Computed values

According to r²SCAN, hexagonal scandium platinum germanide ScPtGe (P6̄m2) has a density of 10.00 g cm⁻³, an E_coh of 5.63 eV/atom and a density of states at the Fermi level of 0.34 per eV per atom.
According to r²SCAN+rVV10, orthorhombic lithium copper tantalum selenide Li₂CuTaSe₄ (Pma2) has a density of 4.51 g cm⁻³, a formation energy with respect to competing phases of 40 meV atom⁻¹ and an E_coh of 4.25 eV/atom.
According to r²SCAN+rVV10, monoclinic copper niobium iodide CuNbI₆ (P2/m) has a density of 5.32 g cm⁻³, a formation energy with respect to competing phases of 31 meV atom⁻¹ and an E_coh of 2.87 eV/atom.
At the r²SCAN+rVV10 level, ZrTiFe2Sb2 (P-4m2) shows a density of 7.32 g cm⁻³, a formation energy with respect to competing phases of 87 meV atom⁻¹, an E_coh of 4.78 eV/atom and a density of states at the Fermi level of 0.39 per eV per atom.
According to r²SCAN, clinopyroxene calcium magnesium metasilicate has a density of 3.27 g cm⁻³, a formation energy with respect to competing phases of -16 meV atom⁻¹ and an E_coh of 6.21 eV/atom. Measurements on it find a density of 3.29 g/cm³ (diopside, specific gravity).
According to r²SCAN, Ta4Zn11 (I4/mmm) (no spin) has a density of 10.33 g cm⁻³, an E_coh of 3.15 eV/atom and a density of states at the Fermi level of 0.494 per eV per atom.
According to r²SCAN, hexagonal Sr-Hg-Pb compound SrHgPb (P6₃mc) has a density of 8.99 g cm⁻³, a formation energy with respect to competing phases of -39 meV atom⁻¹, an E_coh of 2.28 eV/atom and a density of states at the Fermi level of 0.12 per eV per atom.
According to r²SCAN, hexagonal Y-Ni-Pt compound YNi₃Pt₂ (P6/mmm) has a density of 11.82 g cm⁻³, a formation energy with respect to competing phases of 57 meV atom⁻¹, an E_coh of 5.46 eV/atom and a density of states at the Fermi level of 0.67 per eV per atom.
According to GGA-PBE, trigonal Hf₂N₂S (P3̄m1) has a density of 9.59 g cm⁻³, a formation energy with respect to competing phases of 16 meV atom⁻¹ and an E_coh of 6.98 eV/atom.
At the r²SCAN level, CsBePO4 (P-3m1) shows a density of 4.01 g cm⁻³ and an E_coh of 5.41 eV/atom.
According to rev-vdW-DF2, (HClO)(Cl2)·H2O (Cm) has a density of 1.71 g cm⁻³.
According to r²SCAN+U+rVV10, orthorhombic copper iron chloride CuFeCl₄ (Cmcm) has a density of 3.38 g cm⁻³.
At the PBE+U level, rutile FeF2 (P42/mnm) shows a density of 4.03 g cm⁻³. Experimentally, it has a density of 4.28 g/cm³ (rutile).
At the r²SCAN+rVV10 level, ThPt2 (I4/mmm) shows a density of 16.57 g cm⁻³, an E_coh of 7.50 eV/atom and a density of states at the Fermi level of 0.293 per eV per atom.
According to r²SCAN+rVV10, LiCu3TiS4 (P-43m) has a density of 3.85 g cm⁻³, a formation energy with respect to competing phases of -27 meV atom⁻¹ and an E_coh of 4.43 eV/atom.
According to r²SCAN+rVV10, orthorhombic lithium aluminum disulfide (Pmc2₁) has a density of 2.09 g cm⁻³, a formation energy with respect to competing phases of 11 meV atom⁻¹ and an E_coh of 4.34 eV/atom.
At the r²SCAN level, tetragonal manganese iron arsenide Mn₂Fe₅As₄ (P4mm) shows a density of 6.81 g cm⁻³, a formation energy with respect to competing phases of 30 meV atom⁻¹, an E_coh of 3.93 eV/atom and a density of states at the Fermi level of 0.52 per eV per atom.
At the r²SCAN level, trigonal europium magnesium fluoride Eu₂MgF₆ (P3̄) shows a density of 6.33 g cm⁻³, a formation energy with respect to competing phases of 27 meV atom⁻¹ and an E_coh of 5.24 eV/atom.
According to r²SCAN, tetragonal titanium ditelluride (P4₂/mnm) has a density of 5.85 g cm⁻³, a formation energy with respect to competing phases of 132 meV atom⁻¹, an E_coh of 3.77 eV/atom and a density of states at the Fermi level of 0.24 per eV per atom. In experiments on TiTe2 (CdI2 type, P-3m1), the density is 6.26 g/cm³ (X-ray diffraction). In experiments on TiTe2 (P-3m1), the cohesive energy is 3.84 eV per atom (heats of formation).
According to r²SCAN+rVV10, triclinic Nb₂V₂O₇F₅ (P1) has a density of 3.89 g cm⁻³, a formation energy with respect to competing phases of 37 meV atom⁻¹ and an E_coh of 5.93 eV/atom.
At the r²SCAN level, RbCuCoF6 (Cc) shows a density of 4.01 g cm⁻³, a formation energy with respect to competing phases of 2 meV atom⁻¹ and an E_coh of 3.94 eV/atom.
According to r²SCAN, LiFe6Ge4 (R-3m) has a density of 7.27 g cm⁻³, a formation energy with respect to competing phases of -1 meV atom⁻¹, an E_coh of 4.21 eV/atom and a density of states at the Fermi level of 0.34 per eV per atom. In the lab, LiFe6Ge4 (monoclinic, C2/m) shows a density of 7.1 g/cm³ (directly measured, not X-ray density).
According to r²SCAN+rVV10, VReO6 (Pc) has a density of 5.84 g cm⁻³, a formation energy with respect to competing phases of 4 meV atom⁻¹ and an E_coh of 5.77 eV/atom.
According to r²SCAN, orthorhombic Sm-Rh-In compound SmRhIn₂ (Cmcm) has a density of 9.05 g cm⁻³, a formation energy with respect to competing phases of -20 meV atom⁻¹ and a density of states at the Fermi level of 0.55 per eV per atom.